First-principles data

Within HSE, Al on Y's site next to N on O's site in cubic Y2O3 [Ia-3] (charge 0, spin 1/2, on the Y site with 6 O at a mean 2.28 Å, about C1 symmetry, nucleus: O with 4 Y at 2.23 to 2.34 Å, 3.14 Å from the atom with the most spin) is found to have an isotropic ¹⁷O hyperfine coupling a of -6.22 MHz, an axial ¹⁷O hyperfine coupling b (A∥ = a + 2b) of -3.15 MHz, a quadrupole coupling eQVzz/h of ¹⁷O of 0.79 MHz, a field-gradient asymmetry η of 0.70, a net spin on the atom (in its Voronoi cell) of 0.019 electrons and a net s spin on the atom (in its PAW sphere) of 0.001 electrons.
V_O near the interfaces of a HfO2/SiO2 bilayer on Si(110) (0.4 Å into the amorphous SiO2 from interface 3, the second interface of SiO2 with HfO2, total charge 0, reaction: Si-Si + H2 → Si-H + H-Si) was studied in r2SCAN + harmonic transition-state theory (remark: one path at one site in one model; the reactants have a lower arrangement; only H's modes are counted; no tunnelling; not checked against measurements), where its kinetic isotope effect on the forward rate, hydrogen over deuterium (at 125 °C) equals 2.7 and its kinetic isotope effect on the forward rate, hydrogen over deuterium (at 400 °C) equals 2.3.
Within r²SCAN, an As dangling bond with one As, one Ga and one In back-bond near the Al2O3/As-terminated In0.5Ga0.5As(001) interface (1.4 Å into the In0.5Ga0.5As from interface 2, the lower As-terminated (001) face of In0.5Ga0.5As against Al2O3, total charge 0, reaction: As-H + H′2 → As-H′ + HH′) (remark: one path at one site in one model; an end point may not be fully relaxed; more than one step, with one saddle converged; the path dips below its start; not checked against measurements) is found to have a forward barrier of 0.78 eV.
The Ar interstitial (Ar_i) in o-HfO2 [Pca21, no. 29] was studied in r²SCAN (remark: this charge state isn't settled), where its distance from the Ar atom to its nearest neighbour, Hf (charge +4) equals 2.44 Å.